Simulation summary

formula	symmetry	theory	net spin moment [μB/atom]
RbSnTe3	P-1	r²SCAN+rVV10	0.0
Ruddlesden-Popper Sr2MnO4	-	r2SCAN	0.0